a coherent epitaxial Pd film on Al(100) (1 monolayer) was studied in r2SCAN+rVV10, where its work function equals 4.60 eV, its shortest distance from the first layer to substrate Al equals 2.51 Å, its magnitude of the top layer's Hirshfeld spin moment per atom equals 0.00 μB and its top layer's d-band centre relative to the Fermi level equals -2.78 eV.

One impact of a neutral 25 eV Ar atom on amorphous SiO2 with 4.1 Si-CH3 per nm² (incident along the normal, aimed at a point 0.1 Å from the highest Si atom, on a line that passes 1.28 Å from H 1.7 Å above the top and 1.40 Å from C 0.8 Å above the top, slab at 0 K, depths below the host's highest atom, negative above it) was studied in r2SCAN molecular dynamics (remark: the total energy wasn't well conserved; one trajectory, not a mean; a learned potential made the glass), where its kinetic energy of the projectile (at 37.2 fs) equals 3.91 eV, its kinetic energy of the projectile (at 54.2 fs) equals 2.38 eV, its kinetic energy of the projectile (at 70.6 fs) equals 3.41 eV, its kinetic energy of the projectile (at 85.6 fs) equals 3.44 eV, its kinetic energy of the projectile (at 116 fs) equals 3.45 eV and its kinetic energy of the projectile (at 130.8 fs) equals 3.46 eV.

gaseous TiBr3⁻ (triplet, anion of: titanium tribromide) was studied in B2GP-PLYP-D3(BJ)//ωB97X-D3(BJ) (remark: the singlet is spin-contaminated, so the true gap is probably about twice this), where its electronic energy of the singlet relative to the triplet equals 0.35 eV.

Within scalar-relativistic LDA, the S–Ca pair (neutral atoms, isolated) (lowest electronic state found, relative to the separate atoms) (remark: not checked against measurements) is found to have an interaction energy (1 Å apart) of 77.58 eV, an interaction energy (1.1 Å apart) of 48.68 eV, an interaction energy (1.2 Å apart) of 31.10 eV, an interaction energy (1.3 Å apart) of 20.50 eV, an interaction energy (1.4 Å apart) of 13.29 eV and an interaction energy (1.5 Å apart) of 7.906 eV.

Within DD-r2SCAN, interstitial Ta in monoclinic HfO2 (space group P21/c) (net spin 1 μB at charge -2 and 0 μB at charge -3) (remark: one charge is never the lowest (negative U)) is found to have a mass-weighted displacement ΔQ between the charge states (-2/-3) of 6.04 amu^½ Å and a largest displacement of an atom between the charge states (-2/-3) of 0.36 Å.

Within hybrid DFT (HSE06), O_i in amorphous InGaZnO₄ generated with a cooling rate of 3 K/ps (at a site where it rests at charge 0 as a peroxide ion, with O bonded to Ga at 2.06 Å, In at 2.37 Å, In at 2.44 Å, and O bonded to Ga at 1.86 Å, In at 2.44 Å) (remark: a learned potential made the glass; not checked against measurements, and a related check on crystals missed; one site in one model; includes a lasting rearrangement of the glass) is found to have a transition level above valence band (0/-2) of 1.68 eV.

Within DFT (r2SCAN), a Si dangling bond (backed by two Si and one Ge, a centre of the Pb family) near the interface of SiO2 on Si0.75Ge0.25(001) strained to Si (0.9 Å into the Si0.75Ge0.25 from interface 1, total charge 0, reaction: Si-H → bare Si + H in a nearby bond) (remark: one path at one site in one model; the products have a lower arrangement; the same calculation in HSE06 missed its lab check) is found to have a reaction energy (final less initial state) of 1.93 eV.

the exchange reaction SiH₃N(CH₃)₂(g) + BH₃(g) → SiH₄(g) + BH₂N(CH₃)₂(g) was studied in PBE0-D3(BJ) on a saddle from the learned potential OrbMol-v2 (remark: not checked against measurements; DFT didn't confirm this saddle), where its transition-state electronic energy relative to the separated reactants (singlet path) equals -85.8 kJ/mol.

The solute Au on the (0001) surface of Ru (space group P63/mmc) (unreconstructed, with the A step (close-packed, with a square microfacet), on the vicinal (01-19) surface with terraces 10.5 Å wide on average, between A and B steps in turn, one Au per 8.1 Å of step, with Au in place of a top-layer Ru atom at the step's foot) was studied in DFT (PBEsol), where its height above the unrelaxed step edge equals -1.84 Å, its offset from the unrelaxed step edge towards the lower terrace equals 1.66 Å and its shortest Au-Ru distance equals 2.66 Å.

A C-for-O substitution in α-alumina (charge 0, spin 1, about C2 symmetry, nucleus: O with 4 Al at 1.86 to 1.98 Å, 2.74 Å from the atom with the most spin, mean of 2 alike) was studied in PBEsol on HSE06 geometries, where its isotropic ¹⁷O hyperfine coupling a equals -11.1 MHz, its axial ¹⁷O hyperfine coupling b (A∥ = a + 2b) equals -3.46 MHz, its quadrupole coupling eQVzz/h of ¹⁷O equals 2.10 MHz and its net spin on the atom (in its Voronoi cell) equals 0.045 electrons.

Within scalar-relativistic PBE0, the Se–Nb pair (neutral atoms, isolated) (lowest electronic state found, head-on collision, by centre-of-mass energy) (remark: not checked against measurements) is found to have a distance of closest approach (at 1 eV) of 1.768 Å, a distance of closest approach (at 3 eV) of 1.713 Å, a distance of closest approach (at 10 eV) of 1.584 Å, a distance of closest approach (at 30 eV) of 1.391 Å, a distance of closest approach (at 100 eV) of 1.123 Å and a distance of closest approach (at 300 eV) of 0.867 Å.

The removal of one surface atom as GaF3(g) on GaN(0001), with OH on three in four of the top Ga atoms and H2O on the rest, after adsorbing 5.7 HF per nm² (1.05 nm² cell) was studied in r2SCAN+rVV10 (remark: not checked against measurements; a rebuilt layer, which a real surface needn't reach; an upper bound; the polar slab has an unscreened field; the starting surface has a lower form), where its removal energy (at the easiest site found, with any ligands taken from the surface) equals 4.02 eV.

A Ga atom (bonded to 5 O; 3.57 Å from the defect) at interstitial H (charge -1; as H on metal; nearest metals Ga at 1.5 Å, Ga at 2.3 Å, Ga at 3.0 Å, Ga at 3.4 Å and Ga at 3.5 Å) in amorphous Ga2O3 was studied in DFT (r2SCAN) (remark: not checked against measurements; a learned potential made the glass; usually not the lowest form at this charge; includes a lasting rearrangement of the glass; without the cell's charged background, about 0.2 eV higher per unit of positive charge; with the core hole its sign may differ), where its initial-state Ga 1s binding-energy shift (relative to its element's mean in the defect-free film) equals -0.28 eV and its initial-state Ga 1s binding-energy shift (relative to the same atom without the defect) equals -0.17 eV.

Within PBEsol on r2SCAN geometries, the model's 81 O atoms bonded to three Al in the amorphous Al2O3 in a stack of Mo(110)–amorphous Al₂O₃–Mo(110) junction with O added at an areal density of 6.2 nm⁻² (remark: atoms' shifts narrowly missed their lab check; one small model of the interface; the stack has a lower, rebuilt form; the shift's zero is unsure by a few tenths of an eV) is found to have a mean initial-state O 1s binding-energy shift (relative to the mean line 3 to 5.5 Å from the metal in the amorphous Al2O3) of -0.12 eV, a lowest initial-state O 1s binding-energy shift (relative to the mean line 3 to 5.5 Å from the metal in the amorphous Al2O3) of -0.97 eV and a highest initial-state O 1s binding-energy shift (relative to the mean line 3 to 5.5 Å from the metal in the amorphous Al2O3) of 1.02 eV.

Within r2SCAN+rVV10, the reaction MoO2Cl2 → MoO2Cl* + Cl* at a full inhibitor layer of hexafluoroacetylacetone (enol) (bound by Hhfac → C5HO2F6* + ½ H2; 2.8 per nm²) on TiN(100) (clean surface) (1.78 nm² cell) (remark: not checked against measurements) is found to have a reaction energy (from the separated reactants to the adsorbed products) of 0.07 eV.

Within ωB97X-D3(BJ), gaseous Ir(PF3)⁺ (triplet, cation of: (trifluorophosphine)iridium) is found to have a Hirshfeld charge on the Ir atom of 0.59 e, a Hirshfeld charge on the trifluorophosphine ligand of 0.41 e, a Hirshfeld spin population on the Ir atom of 1.95 and a Hirshfeld spin population on the trifluorophosphine ligand of 0.05.

a shorted MIM structure with rhodium-terminated RhAl(001) plates and a (001)-oriented P4mm BaTiO₃ insulator (17 cation planes thick, ending in TiO2, CsCl-type RhAl strained to fit the film, abrupt single-domain model, planes counted from the interface that the polarization points away from) was studied in r2SCAN+rVV10 (remark: not checked against measurements; the electrode is strained by up to 5.7%), where its density of states at the Fermi level in cation plane 1 equals 0.14 per eV per cation, its density of states at the Fermi level in cation plane 2 equals 0.0057 per eV per cation, its density of states at the Fermi level in cation plane 3 equals 0.012 per eV per cation, its density of states at the Fermi level in cation plane 4 equals 0.00018 per eV per cation, its density of states at the Fermi level in cation plane 5 equals 0.0022 per eV per cation and its density of states at the Fermi level in cation plane 6 equals 5.1e-05 per eV per cation.

isolated Ru atom on free-standing monolayer octahedral (1T) PtSe₂ with one Pt site vacant (where it lands from above, in a periodic sheet of 47 atoms) was studied in r2SCAN+rVV10, where its highest filled level relative to the vacuum (on the atom's side) equals -4.83 eV and its lowest empty level relative to the vacuum (on the atom's side) equals -4.56 eV.

the saddle-point configuration for an inward P hop at the (Ni,Si)-terminated NiSi(111) surface (axes b < a < c, 1.3 P atoms/nm², between its most stable site up to 2.15 Å deep and that 2.15 to 4.3 Å deep) was studied in rev-vdW-DF2 (remark: the saddle leads to a state with a displaced host atom), where its distance from P to the nearest Si equals 2.24 Å and its Bader charge of P equals -1.03 e.

Within r2SCAN+rVV10, atomic Cl adsorbed on hydroxylated monoclinic ZrO2(-111), with 2.3 terminal OH, 2.3 bridging OH and 2.3 H2O per nm² (coverage 0.75 per nm²) is found to have a net Bader charge on the adsorbate of -0.47 e, a vacuum level shift on adsorption of 0.22 eV and a magnitude of the adsorbate's Hirshfeld spin moment of 0.36 μB.

the I–Au pair (neutral atoms, isolated) (lowest electronic state found) was studied in scalar-relativistic r2SCAN, where its highest occupied orbital energy (0.9 Å apart) equals -1.90 eV, its highest occupied orbital energy (1 Å apart) equals -2.89 eV, its highest occupied orbital energy (1.1 Å apart) equals -4.87 eV, its highest occupied orbital energy (1.2 Å apart) equals -6.50 eV, its highest occupied orbital energy (1.3 Å apart) equals -6.50 eV and its highest occupied orbital energy (1.4 Å apart) equals -6.26 eV.

Within hybrid DFT (HSE06), oxygen vacancy (V_O) close to the interface between amorphous HfO₂ and amorphous Al₂O₃ (5.1 Å into the amorphous Al2O3 from interface 2, at a site bonded to 3 Al, Fermi level at the VBM of amorphous HfO2, against O2 molecules) (remark: one site in one model; not converged with the cell's size; not checked against measurements) is found to have a formation energy (charge +1) of 2.84 eV.

Within ωB97X-D3(BJ), the gas-phase oxidative addition Pt(CH3)2 + N2H4 → Pt(CH3)2(NH2)2 (remark: spin-contaminated) is found to have a transition-state entropy at 298 K and 1 bar (relative to the separated reactants, singlet path, step 2 of 2) of -169.2 J/(mol K) and a zero-point contribution to the transition-state enthalpy (relative to the separated reactants, singlet path, step 2 of 2) of -4.0 kJ/mol.

Within DFT (PBEsol), Cu_6 adsorbed on the (2×1) O/Mo(110) surface with 0.50 ML O in triply coordinated sites (lowest form found, unreacted with the surface) (remark: the same calculation in r2SCAN+rVV10 missed its lab check; a larger cell may hold a lower, longer shape; rests on an intact structure that is metastable against reacting with the surface) is found to have an energy to split into adsorbed clusters of 4 and 2 atoms of 0.17 eV.